First-principles data

[ωB97M-V//ωB97X-D3(BJ)] the gas-phase dissociation Sn(hmds)(OH) → Sn(hmds) + OH, hmds: bis(trimethylsilyl)amido (remark: not checked against measurements): bond dissociation energy at 0 K = 4.01 eV
[RPBE//rev-vdW-DF2] formation of 2 NH2* from N2H4* on Ir(211) with acac preadsorbed at an areal density of 1.6 nm⁻², 1.82 nm² cell, acac: acetylacetonate (remark: the layer has a lower arrangement that the search missed; the layer rearranges into a higher form than its reference, and a lower one may exist; the search may have missed a lower arrangement of the layer; any barrier to entering the layer is left out): energy of the transition state relative to the gas-phase reactant = -1.22 eV
[r²SCAN+rVV10] amorphous InGaZnO4 with 6.9 OH per nm², band of the rock of CH3 bonded to Ga (the higher in wavenumber of 2 such; 2 modes per cell) at the reacting site before the step O-GaMe2* + H2O → O-GaMe(OH)* + CH4 (earlier: GaMe3 binds at O-H and loses Me as CH4), 1.2 nm² cell (remark: such values missed their lab check in r2SCAN+rVV10; one small patch, and a learned potential made the glass): harmonic wavenumber of the band's lowest mode = 751 cm-1, harmonic wavenumber of the band's highest mode = 768 cm-1, harmonic wavenumber (as seen by a field normal to the surface) = 766 cm-1, harmonic wavenumber (as seen by a field parallel to the surface) = 753 cm-1
[r2SCAN] amorphous phase of In-Ga-Zn-O with 5:1:3 cation stoichiometry, O atom (bonded to 1 In, 1 Ga and 2 Zn; 2.61 Å from the defect) at an O vacancy holding two H (charge +2; as one H on metal and a hydroxyl; the missing O was bonded to 2 In and 2 Zn; nearest metals In at 1.9 Å, Zn at 2.1 Å, Zn at 2.2 Å, In at 2.6 Å and Zn at 3.7 Å) (remark: not checked against measurements; a learned potential made the glass; without the cell's charged background, about 0.2 eV higher per unit of positive charge; with the core hole its sign may differ): initial-state O 1s binding-energy shift (relative to its element's mean in the defect-free film) = 0.52 eV, initial-state O 1s binding-energy shift (relative to the same atom without the defect) = 0.33 eV
[r²SCAN with HSE06 band edges] HfSiO4 (space group I41/amd), Mn on Si's site (remark: less sure for a partly filled d or f shell; the host's gap may be too narrow; this method missed its lab check): transition level above valence band (-1/-2) = 4.76 eV, transition level below conduction band (-1/-2) = 2.48 eV
[harmonic transition-state theory on optB88-vdW//rev-vdW-DF2] the reaction CH2CHCHC* → CHCHCHC* + H* on Al/Cu-terminated θ-CuAl2(101) (remark: the same calculation in rev-vdW-DF2 missed its lab check on barriers; the surface itself rearranges): log10 of the forward rate constant in s⁻¹ (200 °C) = 3.7, log10 of the forward rate constant in s⁻¹ (300 °C) = 5.4, log10 of the forward rate constant in s⁻¹ (400 °C) = 6.6
[r²SCAN+rVV10] amorphous Zn2SiO4, reaction Si-O + CH3OH → Si-OCH3 + H-O of one molecule with one Si-O bond, at one 1.66 Å bond picked for a low transition state and for a low product, with the attacked Si bonded to 4 O, and the leaving O to 1 Si and 2 Zn at angles of 125° and 130° to the bond, with the molecule beside it, before it reacts (remark: a learned potential made the glass; other bonds change too): distance from the attacked Si to the leaving O = 1.65 Å, distance from the attacked Si to the molecule's O = 3.02 Å, distance from the molecule's O to the transferred H = 1.03 Å, distance from the leaving O to the transferred H = 2.79 Å
[HSE06] diamond (C), Be substitutional complexed with a B substitutional, charge 0, spin 1/2, about Cs symmetry, nucleus: C with 3 C at 1.49 to 1.54 Å and 1 Be at 1.60 Å, 2.76 Å from the atom with the most spin, mean of 2 alike (remark: probably depends on the cell's size): principal ¹³C hyperfine value (smallest in size) = 1.43 MHz, principal ¹³C hyperfine value (middle in size) = 2.12 MHz, principal ¹³C hyperfine value (largest in size) = 24.6 MHz, core-polarization part of the isotropic ¹³C hyperfine coupling = -8.22 MHz
[r2SCAN] O-vacancy center near the interface of a nitrided SiO2 gate dielectric on polar-oriented 4H-SiC, 0.6 Å into the amorphous SiO2 from interface 2, the C face, (000-1), of 4H-SiC against nitrided SiO2, total charge +1, reaction: among the atoms of Si-H-C, a step that breaks C-H and forms C-Si and O-H (remark: one path at one site in one model; a more direct path may be much lower; not checked against measurements): forward barrier = 1.24 eV
[r²SCAN on HSE06 geometries] h-BN (space group #194), vacancy on the N sublattice complexed with a Si-on-B substitution, at the measured lattice, charge -1, spin 1/2, about C2 symmetry, nucleus: B with 2 N at 1.43 to 1.48 Å and 1 Si at 1.96 Å, 1.96 Å from the atom with the most spin, mean of 2 alike: quadrupole coupling eQVzz/h of ¹¹B = 3.69 MHz, net spin on the atom (in its Voronoi cell) = 0.158 electrons
[rev-vdW-DF2] aniline adsorbed on bare ZrN(100), coverage 0.73 per nm², intact (remark: the same calculation in r2SCAN+rVV10 missed its lab check): adsorption energy (negative if bound) = -1.45 eV
[PBEsol on HSE06 geometries] monoclinic Ga2O3, N-on-O substitution complexed with a Fe-on-Ga substitution, charge +1, spin 5/2, on the Ga site with 6 O at a mean 2.00 Å and the O site with 3 Ga at a mean 1.87 Å, about Cs symmetry, nucleus: Ga with 6 O at 1.93 to 2.07 Å, 3.07 Å from the atom with the most spin, mean of 2 alike: quadrupole coupling eQVzz/h of ⁶⁹Ga = 9.67 MHz, net spin on the atom (in its Voronoi cell) = 0.005 electrons
[HSE06 ΔSCF on r²SCAN geometries] monoclinic ZrO2 (space group P21/c), Ta on Zr's site next to Y on Zr's site, charge 0, atom: O with 1 Ta at 1.91 Å, 1 Zr at 2.19 Å and 1 Y at 2.23 Å, 1.9 Å from the defect (remark: such values missed their lab check): core-level O 1s binding-energy shift (relative to the same site in the perfect crystal) = 0.13 eV, core-level O 1s binding-energy shift (relative to the mean over O's sites in the perfect crystal) = -0.12 eV
[r²SCAN+rVV10 on r²SCAN geometries] additional nickel atom in the amorphous ZnSnO3 matrix, EF = (E_VBM + E_CBM)/2 (remark: not checked against measurements; a learned potential made the glass): most stable charge state = 2 e
[HSE06 on r²SCAN geometries] Si (space group Fd-3m), V on Si's site at the perfect 60° dislocation, Burgers vector 1/2⟨110⟩, line along ⟨110⟩, glide plane (111), core structure: glide set, with a 5/7 ring and its core atoms paired along the line, one defect per 15.4 Å of line (remark: the same calculation in r2SCAN missed its lab check): binding energy to the dislocation (positive if they attract, Fermi level 0.23 eV above the valence band) = 1.49 eV, binding energy to the dislocation (positive if they attract, Fermi level 0.73 eV above the valence band) = 0.99 eV
[PBEsol on r²SCAN geometries] Ga on Ta's site in amorphous Ir45Ta55, mean over sites (remark: not checked against measurements; a learned potential made the glass; some hops end in hardly any well; only 2 sites gave a value; sites were chosen for an easy hop of the host's atom): barrier to hop into a neighbouring Ta vacancy = 0.10 eV